Calculated properties

r²SCAN+rVV10 shifted to the HSE06 gap run on Na3Tl3CdCl8 [R-3m] finished: n∞ = 1.84, high-frequency dielectric constant ε∞ = 3.39, 589 nm refractive index = 1.89, optical anisotropy Δn in the long-wavelength limit = 0.061, birefringence at a wavelength of 589 nm = 0.067, Abbe's number = 25
DFT (r2SCAN) run on Ca6Si3O11(OH)2 [P-1, triclinic] finished: stiffness matrix element C24 = -3.3 GPa, stiffness matrix element C25 = 10.1 GPa, stiffness matrix element C26 = -5.8 GPa, stiffness matrix element C34 = 0.6 GPa, stiffness matrix element C35 = -3.5 GPa, stiffness matrix element C36 = 0.1 GPa